DFT results

We ran r2SCAN on Y5Al3C4 in P4/mbm, tetragonal (r2SCAN structure) and found that its product ρλ of resistivity and mean free path (constant mean free path, along a) is 38.5 ×10⁻¹⁶ Ω m², its product ρλ of resistivity and mean free path (constant mean free path, along c) is 23.9 ×10⁻¹⁶ Ω m² and its product ρλ of resistivity and mean free path (constant mean free path, from the conductivity's mean over directions) is 32.0 ×10⁻¹⁶ Ω m².